We ran DFT-HSE06 on SrSnS3 in Pnma, orthorhombic and found that its calculated lowest direct bandgap is 1.93 eV.